{"formula": "O vacancy close to the GaN(0001)/Al₂O₃ interface", "case": "1.1 Å into the amorphous Al2O3 from interface 1, the Ga face, (0001), of GaN against Al2O3", "xc": "HISS", "remark": "one site in one model; a metastable level in HSE06; includes a wider rearrangement of the stack; a lower structure may be missing; the same calculation in HSE06 missed its lab check", "transition level above valence band of GaN (+2/+1) [eV]": 3.00}
{"formula": "N vacancy close to the GaN(11̄00)/Si₃N₄ interface", "case": "3.4 Å into the GaN from interface 2, at a site bonded to 4 Ga", "xc": "r²SCAN", "remark": "one site in one model; one charge is only metastable; the same calculation in HSE06 missed its lab check", "transition level above valence band of GaN (0/-1) [eV]": 2.39}
{"formula": "Ga DB (N_3 back-bonds) with added S, SiO₂ on polar GaN, near-interface", "case": "0.7 Å into the GaN from interface 1, the Ga face, (0001), of GaN against SiO2", "xc": "HSE", "remark": "one site in one model; one charge is only metastable; a lower structure may be missing; the passivant also bonds to other atoms; this method missed its lab check", "transition level above valence band of GaN (+2/+1) [eV]": -0.20}
{"formula": "interstitial H near the interface of Al2SiO5 on GaN(0001)", "case": "2.5 Å into the amorphous Al2SiO5 from interface 1, the Ga face, (0001), of GaN against Al2SiO5, bonded to 1 O at charge +1, bonded to 1 Al + 1 Si at charge -1", "xc": "HISS", "remark": "one site in one model; a metastable level in HSE06; includes a wider rearrangement of the stack; the same calculation in HSE06 missed its lab check", "transition level above valence band of GaN (0/-1) [eV]": 1.74}